Calculations on a free-standing (100) film of 8 cation layers cut from polar orthorhombic (Pca21) HfO2 (polar axis c, with 2 H2O taken up on each face per 25 Å² cell) with LDA on r2SCAN+rVV10 geometries (remark: not checked against measurements; sensitive to the arrangement of H) yield an absolute electrostatic potential energy difference between the vacuum regions on either side of the slab of 0.00 eV. Calculations on the reaction MoO2Cl2* → MoOCl2* + O* on Mo(110) precovered with 10.7 NH per nm² (1.12 nm² cell) with rev-vdW-DF2 (remark: this method missed its lab check on clean surfaces' barriers; the layer rearranges into a higher form than its reference, and a lower one may exist) yield a reaction barrier measured from the adsorbed reactant of 0.99 eV, an energy of the activated complex relative to the reactant in the gas phase of -1.74 eV and a transition-state destabilization relative to the clean surface, both energies referenced to the gas (positive = less stable) of 2.96 eV. Calculations on the 8-formula-unit perovskite SrTiO3 cell containing 1 Ga and 1 Ta in place of Ti atoms (lowest arrangement found, stress-free, space group R3, pseudocubic axes a ≤ b ≤ c) with PBEsol (remark: the same calculation in PBEsol on the r2SCAN+rVV10 structure missed its lab check) yield an optical dielectric constant along the a axis of 5.74, an electronic dielectric constant ε∞ along b of 5.74 and an electronic (ion-clamped) permittivity along c of 5.74. Calculations on InP [F-43m] (under a constant hydrostatic pressure of 8 GPa, in shear on (111) along [11-2], other stresses relaxed, stress and strain counted from the hydrostatic state) with r2SCAN yield a shear stress based on instantaneous area at a shear strain γ of 1.4% of 0.35 GPa, a shear stress based on instantaneous area at a shear strain γ of 3.5% of 0.80 GPa, a shear stress based on instantaneous area at a shear strain γ of 7% of 1.46 GPa, a shear stress based on instantaneous area at a shear strain γ of 10.5% of 1.99 GPa, a shear stress based on instantaneous area at a shear strain γ of 14% of 2.40 GPa and a shear stress based on instantaneous area at a shear strain γ of 17.5% of 2.71 GPa.